DFT results

Task: estimate the DFT-r2SCAN result for MnSi₂ in No. 225.
Answer: magnetic moment 0.71 Bohr magnetons per atom

Q: What does RPBE+D3 give for BeCe₂As₂Te in No. 187 (pressurized to 3 GPa)?
A: The magnetic moment is 0.33 Bohr magnetons per atom.